Calculated properties

| crystal | symmetry | system | method | remark | result |
|---|---|---|---|---|---|
| indium(III) phosphide | - | P(In)-Sn(In) pair, charge +1, Cs symmetry, local vibrational mode: the 5th highest of 11, mostly of atoms other than the defect's P, in a phonon gap | r2SCAN meta-GGA | - | maximum single-atom fractional contribution to the kinetic energy of the mode among the 3 phosphorus atoms 2.26 Å from the defect's phosphorus atom 0.39; E_kin(atom)/E_kin(mode) for P at 2.26 Å from the defect P (rank 2 of 3 such atoms, largest share first) 0.23; fraction of the mode's kinetic energy on one P atom 2.26 Å from the defect P (3rd largest among 3 such atoms) 0.19 |
| amorphous In-Ga-Zn oxide (In:Ga:Zn = 1:1:2) | - | O atom (bonded to 1 In and 2 Ga; 2.94 Å from the defect) at an O vacancy holding two H (charge +2; as one H on metal and a hydroxyl; the missing O was bonded to 1 Ga and 2 Zn; nearest metals Ga at 1.9 Å, Zn at 2.0 Å, Zn at 2.5 Å, Ga at 3.3 Å and Zn at 3.4 Å) | r2SCAN meta-GGA | not checked against measurements; a learned potential made the glass; without the cell's charged background, about 0.2 eV higher per unit of positive charge; with the core hole its sign may differ | O 1s binding energy shift in the initial-state approximation, relative to the O mean in the pristine film 0.71 eV; change in the atom's initial-state O 1s binding energy on introducing the defect 0.20 eV |
| amorphous In-Ga oxide (In:Ga = 1:2) | - | O atom (bonded to 2 In and 1 Ga at 1.84 to 2.28 Å), defect-free, quenched sample 6 | r2SCAN meta-GGA | such values missed their lab check; a learned potential made the glass | ¹⁷O quadrupolar coupling constant C_Q 4.92 MHz; quadrupole asymmetry parameter η 0.41 |
| Mo(HI)NI bound to the (001) face of β-Mo2N terminated by both molybdenum and nitrogen | - | - | RPBE//rev-vdW-DF2 | the same calculation in rev-vdW-DF2 missed its lab check; some starts fell apart, so it may be short-lived | formation energy w.r.t. Mo(s) + HI(g) + NH3(g) + H2(g) -0.08 eV |
| scandium trialuminide | Pm-3m, No. 221 | one Br atom captured by the Al monovacancy, Br coordinated by 4 Sc and 8 Al, vacancy formation energy included, Br from HBr releasing H2, removed Al referenced to elemental Al | PBEsol on rescaled r2SCAN geometries | not checked against measurements | solution energy E_sol excluding zero-point energy 2.21 eV; ZPE-corrected solution energy (ZPE from r2SCAN) 2.19 eV |
| [Ag(C2HO4)(H2O)2](aq) | - | distorted T-shaped, singlet, ligand bound by 1 carboxyl O, protonated at carboxyl O; ligand, in any protonation state: oxalate | ωB97M-V/SMD//B3LYP-D4 with no outer waters | - | IAO net charge q(Ag) 0.76 e; IAO charge on the oxalate ligand -0.81 e; average net charge per water ligand from IAO population analysis 0.02 e; IAO charge on the most positive H 0.434 e |
| alpha-cristobalite SiO2 (101) surface carrying 4.9 × 10¹⁴ single silanols/cm² | - | band of the rock of CH3 bonded to N (mixed with the rock of CH3 bonded to C; the higher in wavenumber of 2 such; one mode per cell) at the reacting site before the step O-Hf(NEtMe)(OH)2* + H2O → O-Hf(OH)3* + HNEtMe (earlier: Hf(NEtMe)4 binds at O-H and loses NEtMe as HNEtMe, then H2O replaces the grafted group's NEtMe with OH, releasing HNEtMe (twice)), supercell cross-section 1.6 nm² | rev-vdW-DF2 | not checked against measurements | per-cell infrared absorption intensity for light polarized normal to the surface 13 km/mol |
| gallia | R-3c, No. 167 | cleavage fracture on (0001) planes, corundum-type, cut across the 0.60 Å interlayer gap, Ga/Ga terminations | HSE06 on r2SCAN geometries | not checked against measurements | relaxed cleavage energy (sum over both faces, 1×1 cell) 2.14 J/m2 |
| IGZO | R3m, No. 160 | Y(Zn), modeled as ordered, q = +1 defects at 1E20/cm³, 300 K, single-mode relaxation-time approximation, no phonon scattering by electrons or holes | HSE06 (partly with r2SCAN force constants) + T-matrix and Boltzmann transport | the same calculation in r2SCAN missed its lab check on dopants that give free carriers; the defect's scattering is probably a little low; the real, disordered material conducts heat much less well | phonon mean free path ℓ at which the normalised accumulated κ is 50% 170 nm |
| amorphous 1:3:2 indium-gallium-zinc oxide | - | Ga atom (neighbours O at 1.91, 1.91, 1.99, 2.06 and 2.12 Å; H at 1.88 Å; nearest metal Zn at 2.86 Å; 1.88 Å from the defect) at interstitial H (charge -1; as H on metal; nearest metals In at 1.9 Å, Ga at 1.9 Å, Zn at 2.0 Å, Ga at 3.1 Å and Ga at 3.3 Å) | HSE06 ΔSCF on r2SCAN geometries | not checked against measurements; a learned potential made the glass; usually not the lowest form at this charge; without the cell's charged background, about 0.2 eV higher per unit of positive charge | ΔBE(Ga 2p) relative to the Ga mean in the defect-free film -0.29 eV |
| gas-phase dissociation As(SMe)3 → As(SMe)2 + SMe | - | - | B2GP-PLYP-D3(BJ)//ωB97X-D3(BJ) | not checked against measurements | BDE at 0 K 2.45 eV |
| gas-phase oxidative addition Ir(hfac)(CO) + H2O -> IrH(hfac)(OH)(CO) (hfac = hexafluoroacetylacetonate) | - | hfac: hexafluoroacetylacetonate | r2SCAN-D4//ωB97X-D3(BJ) | the same calculation in ωB97M-V missed its lab check on activation energies | enthalpy of activation at 298 K (singlet pathway, from separated reactants) -72.8 kJ mol⁻¹ |
| OH/H-terminated Ge(100)-(2×1) (one of each per dimer, all OH on the same side of the dimer row) | - | B atom (in BCl2; bonded to 2 Cl, and to O of the surface) of reacted BCl3 (split into BCl2HO (with OH from the slab, with no bond to the surface) and Cl (on Ge)), areal coverage of 0.78 per square nanometer | HSE06 ΔSCF on r2SCAN+rVV10 geometries | not checked against measurements; other products may be lower; less sure, as electrons probably drifted into a level that the hole pulls down | B 1s XPS peak shift in binding energy, referenced to B with 3 bonded Cl neighbours in BCl3 vapour -2.53 eV |
| adsorbed Sb monomer on ML 1T-SnS2 | - | - | transition-state theory on HSE06//r2SCAN+rVV10 with r2SCAN+rVV10's prefactor | the same calculation in r2SCAN+rVV10 missed its lab check on barriers; the program warned about an electronic state; only a scale, as the barrier is under 3 kT | hopping rate per path in the easiest direction at 400 °C 8.6e+11 s⁻¹ |
| reaction Ir(MeCp)(cod)* + O* → Ir(MeCp)* + cyclo[CH(O)CH2CH2CHCHCH2CH2CH]* on Ir(111) precovered with 7.4 O per nm² | - | 1.61 nm² cell, cod: 1,5-cyclooctadiene | r2SCAN+rVV10//rev-vdW-DF2 | the same calculation in rev-vdW-DF2 missed its lab check on clean surfaces' barriers; the clean surface's value is doubtful; DFT didn't follow the whole path; it binds differently on the clean surface; the clean surface's cell may differ in width | transition-state energy relative to that on the clean surface, both referenced to the gas phase 1.33 eV |
| bare W(110) | - | ordered monolayer of the carboxylic acid C13H23F3O2 (R-COOH → RCOO* + ½ H2, R = 12,12,12-trifluorododecyl), 3.54 molecules per nm², 1 per cell | r2SCAN+rVV10 on rev-vdW-DF2 geometries | not checked against measurements; a carboxylate has bent over, and binds through its carbon too | grafting energy per molecule from the vapour onto the ungrafted surface (favourable when negative) -3.44 eV |